When L12 Pt3Pb is calculated with linear response in r²SCAN, the electron-phonon coupling λ in r2SCAN is 0.21.
We ran linear response in r²SCAN on CuBe (space group Pm-3m) and found that its electron-phonon coupling λ in r2SCAN is 0.32.
We ran linear response in r²SCAN on AcRu2In2B (actinium ruthenium indium boride) (space group P4/mmm) and found that its electron-phonon coupling λ in r2SCAN is 0.17.
When CaCuSi (calcium copper silicide) (space group P-6m2) is calculated with linear response in r²SCAN, the electron-phonon coupling λ in r2SCAN is 0.35.